Calculated properties

low-cristobalite SiO2 (101) facet terminated by single silanols at 4.9/nm², C atom (in C7H11HfN; bonded to H, 2 C and Hf; one of 5 alike) of the adsorbed product of the step O-Hf(C5H5)(NMe2)2* + H → O-Hf(C5H5)(NMe2)* + HNMe2 (earlier: HfCp(NMe2)3 binds at O-H and loses NMe2 as HNMe2), adsorbate coverage of 0.61 per nm² | HSE06 ΔSCF on r²SCAN+rVV10 geometries (remark: not checked against measurements; the product may have lower forms) | core-level C 1s binding-energy shift (relative to C bonded to H, 2 C and Hf in gaseous HfCp(NMe2)3) -0.29 eV
vacant O site near the interface of orthorhombic-phase Hf0.5Zr0.5O2(100) on amorphous Al2O3, 1.0 Å into the amorphous Al2O3 from interface 2, at a site bonded to 2 Al + 1 Zr, Fermi level at the VBM of orthorhombic Hf0.5Zr0.5O2, against O2 molecules | r²SCAN (remark: one site in one model; a lower structure may be missing; not checked against measurements) | formation energy (charge +2) 1.08 eV
OH-terminated amorphous InGaZnO4 (6.9 OH nm⁻²), band of the O-H stretch of hydrogen-bonded OH bonded to Ga and In (the lower in wavenumber of 2 such; one mode per cell) at the reacting site after the step O-H* + WF6 → O-WF5* + HF, lateral cell size 1.2 nm² | rev-vdW-DF2 (remark: such values missed their lab check in r2SCAN+rVV10; one small patch, and a learned potential made the glass; the product may have lower forms) | harmonic wavenumber 3101 cm-1
bare Ni(111), ordered monolayer of the thiol C6HF5S (R-SH → RS* + ½ H2, R = pentafluorophenyl), 2.75 molecules per nm², 1 per cell | BEEF-vdW on rev-vdW-DF2 geometries (remark: not checked against measurements) | work function of the uncoated surface 5.27 eV
the reaction SiHCl* → SiH* + Cl* on Si/Ti-terminated Ti5Si3(0001) | RPBE//rev-vdW-DF2 (remark: not checked against measurements; the program warned about an electronic state) | reaction energy (each species adsorbed separately) -0.89 eV
amorphous phase of In-Ga-Zn-O with 3:1:1 cation stoichiometry, In atom (neighbours O at 2.09, 2.10, 2.28 and 2.29 Å; H at 1.91 Å; nearest metal Ga at 3.19 Å; 1.91 Å from the defect) at an O vacancy holding one H (charge +1; as H on metal; the missing O was bonded to 4 In; nearest metals In at 2.1 Å, In at 2.2 Å, In at 2.6 Å, In at 2.6 Å and In at 3.7 Å) | LAK ΔSCF on r²SCAN geometries (remark: not checked against measurements; a learned potential made the glass; without the cell's charged background, about 0.2 eV higher per unit of positive charge) | core-level In 3d binding-energy shift (relative to its element's mean in the defect-free film) 0.54 eV
RuSi in Pm-3m, in tension along [210], other stresses relaxed | r²SCAN (remark: past the first instability in r2SCAN) | distance between the Ru-Ru neighbours that the load stretches most (at 21.2% tensile strain) 3.357 Å | distance between the Ru-Ru neighbours that the load stretches most (at 22.5% tensile strain) 3.412 Å
amorphous In-Zn-O with In:Zn = 2:1, In atom (neighbours O at 2.09, 2.12, 2.19, 2.21, 2.26 and 2.52 Å; nearest metal Zn at 3.13 Å; 6.17 Å from the defect) at an O vacancy holding one H (charge 0; as H on metal; the missing O was bonded to 2 In and 2 Zn; nearest metals Zn at 1.8 Å, Zn at 2.1 Å, In at 2.5 Å, In at 2.8 Å and In at 3.1 Å) | r²SCAN (remark: a learned potential made the glass; it may ionize in a larger cell; this form is never the stable one in HSE06) | net s spin on the atom (in its PAW sphere) 0.003 electrons | net p spin on the atom (in its PAW sphere) 0.001 electrons | net d spin on the atom (in its PAW sphere) 0.000 electrons
monoclinic zirconia, Pb_Zr, charge -1, spin 1/2, about C1 symmetry, nucleus: O with 3 Zr at 2.13 to 2.23 Å and 1 Pb at 2.38 Å, 2.38 Å from the atom with the most spin | HSE (remark: this charge is never the stable one) | isotropic ¹⁷O hyperfine coupling a -33.4 MHz | axial ¹⁷O hyperfine coupling b (A∥ = a + 2b) -10.8 MHz | quadrupole coupling eQVzz/h of ¹⁷O -0.94 MHz | field-gradient asymmetry η 0.42 | net spin on the atom (in its Voronoi cell) 0.072 electrons | net s spin on the atom (in its PAW sphere) 0.004 electrons
clean Co(0001) surface, O atom (bonded to 3 Co of the surface) of reacted SOCl2 (split into S (on Co), O (on Co) and 2 × Cl (on Co)), adsorbate coverage of 1.19 per nm² | r²SCAN ΔSCF on r²SCAN+rVV10 geometries (remark: other products may be lower) | core-level O 1s binding energy (from the Fermi level, calibrated to one measured line) 529.20 eV
rhombohedral YOF in R-3m, interstitial K, with the pure elements as reservoirs | r²SCAN with HSE06 band edges (remark: a lower state may be missing; not converged with the cell's size; not checked against measurements) | formation energy with Fermi level in mid gap 2.28 eV | most stable charge with Fermi level in mid gap 1 e
Si-N bond breaking in silicon nitride (modeled by the cluster Si(NHSiH3)F2-NHSiH3) by an aqueous F⁻/NH4⁺ etchant, with 3 extra water molecules treated explicitly, 1 mol L⁻¹ preassembled etchant, via an associative pathway | LC-ωPBE-D3(BJ)/SMD//B3LYP-D4 (remark: this method missed its lab check) | Gibbs energy of the third intermediate relative to the separated reactants (adduct, 25 °C) 26.3 kJ/mol | Gibbs energy of the fourth transition state relative to the separated reactants (Si-N breaks, 25 °C) 42.8 kJ/mol | Gibbs energy of the product complex relative to the separated reactants (25 °C) -28.8 kJ/mol
clean Pt(111) surface, Cl atom (in BCl2; bonded to B) of the adsorbed product of the step BCl3 → BCl2* + Cl*, adsorbate coverage of 0.94 per nm² | r²SCAN ΔSCF on r²SCAN+rVV10 geometries (remark: not checked against measurements; the program warned about the relaxation's electronic state; the product may have lower forms) | core-level Cl 2p3/2 binding-energy shift (relative to Cl bonded to B in gaseous BCl3, after adding the adsorbate-free surface's work function) -2.75 eV | initial-state part of the Cl 2p3/2 shift (relative to Cl bonded to B in gaseous BCl3, after adding the adsorbate-free surface's work function) -0.04 eV | final-state (screening) part of the Cl 2p3/2 shift (relative to Cl bonded to B in gaseous BCl3, after adding the adsorbate-free surface's work function) -2.71 eV
β-Si3N4(10-10) with 4.5 NH2/nm² and 4.5 NH/nm², band of the symmetric N-H stretch of NH2 bonded to Si (2 modes per cell) at the reacting site after the step N-H* + HfCl4 → N-HfCl3* + HCl, lateral cell size 1.3 nm² | rev-vdW-DF2 (remark: such values missed their lab check in r2SCAN+rVV10; the product may have lower forms) | harmonic wavenumber (intensity-weighted mean) 3410 cm-1
θ-Al2O3 in C2/m, interstitial Hf, in the lowest form on its migration path | HSE (remark: depends on the cell's size; a rival form or path lies close; not checked against measurements) | lowest principal value of the elastic dipole (positive if it expands the crystal) (charge +2, Fermi level at the valence band top) 25.7 eV | middle principal value of the elastic dipole (positive if it expands the crystal) (charge +2, Fermi level at the valence band top) 34.6 eV | highest principal value of the elastic dipole (positive if it expands the crystal) (charge +2, Fermi level at the valence band top) 47.4 eV
Al(N(CH3)2)2* → Al(N(CH3)2)* + N(CH3)2* on Al-terminated NiAl(100) | harmonic transition-state theory on RPBE//rev-vdW-DF2 | log10 of the forward rate constant in s⁻¹ (200 °C) 3.8 | log10 of the forward rate constant in s⁻¹ (300 °C) 5.5 | log10 of the forward rate constant in s⁻¹ (400 °C) 6.7 | log10 of the backward rate constant in s⁻¹ (300 °C, per site at unit coverages) 3.8
GeSe2 in non-crystalline form, reaction Ge-Se + HCl → Ge-Cl + H-Se of one molecule with one Ge-Se bond, one typical bond, r = 2.35 Å, θ(Ge–Se–Ge) = 107°, nearest neighbors of attacked Ge: 4 Se, of leaving Se: 2 Ge | rev-vdW-DF2 on r²SCAN+rVV10 geometries (remark: barely checked against measurements; a learned potential made the glass; probably about 0.2 eV too low, to judge by coupled cluster on molecules; the highest of 2 saddles) | transition-state energy (relative to the free gas and the empty glass) 0.89 eV | activation barrier (from the molecule's lowest state beside the bond) 0.62 eV
Ru2Al3 in I4/mmm, In diffusing by the vacancy mechanism, replacing aluminum, with an aluminum-site vacancy as its partner | PBEsol on r²SCAN geometries (remark: the same calculation in r2SCAN missed its lab check; an upper bound) | activation energy of diffusion at a fixed vacancy concentration 1.06 eV
wurtzite AlN in P63mc, Hf on Al's site next to Zr on Al's site, charge -1, spin 1/2, about Cs symmetry, nucleus: Al with 4 N at 1.88 to 1.90 Å, 5.41 Å from the atom with the most spin, mean of 2 alike | HSE (remark: the isotropic part lacks core polarization) | principal ²⁷Al hyperfine value (smallest in size) 7.46 MHz | principal ²⁷Al hyperfine value (middle in size) 7.49 MHz | principal ²⁷Al hyperfine value (largest in size) 8.94 MHz
rutile GeO2 in P42/mnm, W on Ge's site | G0W0@r²SCAN + r²SCAN relaxation energies (remark: spin-orbit coupling matters here, and is left out; less sure for a partly filled d or f shell; the host's gap may be too narrow; not converged with the cell's size; not checked against measurements) | transition level above valence band (+2/+1) 1.78 eV
bare Al(111) surface, ordered monolayer of the carboxylic acid C7H6O2 (R-COOH → RCOO* + ½ H2, R = phenyl), molecules packed at 4.15 per nm², 2 to a cell | r²SCAN+rVV10 on rev-vdW-DF2 geometries (remark: this kind of calculation missed its lab check; such changes were mostly too negative; a thicker slab binds a little more weakly) | change in work function on coating -1.74 eV
O vacancy occupied by a single H atom in amorphous Ga-Sn-Zn-O (Ga:Sn:Zn = 1:2:4), avg. over sites | HSE06 (relaxed in HSE06) (remark: a learned potential made the glass; not checked against measurements) | lowest single-hop barrier (charge +1, from H on metal to a hydroxyl) 1.40 eV | lowest single-hop barrier (charge +1, H moves among the metals) 1.54 eV
polar orthorhombic (Pca21) HfO2 with N on 3.12% of the anion sites and H on 3.12% of the anion sites, stress-free, Hf32O60N2H2 cell, single domain, axis 1 the long one and 3 along the polarization as counted from fluorite | DFT-LDA (remark: not checked against measurements) | elastic constant C11 427 GPa | elastic constant C22 413 GPa | elastic constant C33 412 GPa | elastic constant C23 143 GPa | elastic constant C13 136 GPa | elastic constant C12 170 GPa
silicon, (Te_Si–Bi_Si) defect complex, charge +1, atom: Te with 6 Si at 2.55 to 3.18 Å and 1 Bi at 3.23 Å, part of the defect | PBEsol ΔSCF on r²SCAN geometries (remark: such values missed their lab check, which had only other elements; one k-point can split like atoms by about 0.3 eV) | core-level Te 3d binding-energy shift (relative to Te on Si's site at charge +2) -1.14 eV
HZO in Pc, Mn_Hf, polar orthorhombic phase, Hf and Zr in alternate (001) planes, charge +1, spin 2, about C1 symmetry, nucleus: Zr with 7 O at 2.02 to 2.33 Å, 3.28 Å from the atom with the most spin | HSE (remark: hardly checked against measurements for such a metal; a state with opposed spins is lower; the ground state is unsure; the isotropic part is numerically unsure by about 3 MHz; the isotropic part lacks core polarization) | isotropic ⁹¹Zr hyperfine coupling a -3.42 MHz
amorphous phase of In-Ga-Zn-O with 1:2:1 cation stoichiometry, O atom (of a hydroxyl; neighbours Ga at 1.96 Å (which has 5 O), Ga at 2.22 Å (5 O), In at 2.29 Å (4 O); H at 0.972 Å; 0.97 Å from the defect) at interstitial H (charge -1; as a hydroxyl; nearest metals Ga at 2.5 Å, Ga at 2.5 Å, Ga at 2.8 Å, In at 2.8 Å and In at 3.0 Å) | HSE06 ΔSCF on r²SCAN geometries (remark: a learned potential made the glass; it may ionize in a larger cell; metals trap two of the electrons, and in HSE06 such forms are almost never as stable as charge +1; includes a lasting rearrangement of the glass; without the cell's charged background, about 0.2 eV higher per unit of positive charge) | core-level O 1s binding-energy shift (relative to its element's mean in the defect-free film) 1.63 eV
HfSiO4 in I41/amd, Co migration by the interstitial mechanism, path: the lowest for long-range travel along one line, charge 0 | DD-r²SCAN (remark: not checked against measurements) | migration barrier 0.64 eV
amorphous In-Ga oxide (In:Ga = 1:2), O atom (bonded to 2 In and 1 Ga at 1.84 to 2.13 Å) (the higher in coupling of 2 such), defect-free, quenched sample 8 | LAK on r²SCAN geometries (remark: such values missed their lab check; a learned potential made the glass) | quadrupole coupling C_Q of ¹⁷O 5.63 MHz
ZrSiO4 in I41/amd, Ru on Zr's site | HSE | highest stable charge 2 e
reactant complex (RC) for the ligand-exchange reaction WO(CH3)Cl3 + Al(CH3)3 → WO(CH3)2Cl2 + Al(CH3)2Cl in the gas phase, S = 0 | ωB97X-V | Al-Cl distance (bond that the reaction forms) 4.31 Å | Al-Cl Mayer bond order (bond that the reaction forms) 0.00
Sc diffusion along the coincidence interface of Ru(0001) with Ti-terminated TiN(111), matched at 16:13 surface cells, rotated by 13.9°, TiN strained by 0.3% and 0.3% | GGA-PBEsol (remark: the same calculation in r2SCAN missed its lab check; an idealized interface) | energy of the substitutional Sc above the most stable state of Sc there 0.00 eV | energy of the pair of substitutional Sc and a vacancy on Ru sites above the most stable state of Sc there 1.49 eV
zinc oxide, P_Zn, q = +3 | HSE06 (partly with r²SCAN force constants) + T-matrix (remark: not checked against measurements; the defect's scattering is probably a little low; a charged defect's resonance can depend on the cell's size) | lowest resonant phonon-scattering frequency (sharp or broad, from the scattering phase shifts) 1.9 THz